Computed values

| formula | space group | system | functional | result |
|---|---|---|---|---|
| K2 Pt1 Sb2 | No. 63 | (010) surface plane, film thickness 14.5 Å | HSE06 | calculated band gap 1.10 eV |
| As1 Cu1 Sr1 | No. 187 | (112̄0) surface plane, film thickness 4.2 Å | HSE06 | calculated minimum direct band gap 0.910 eV |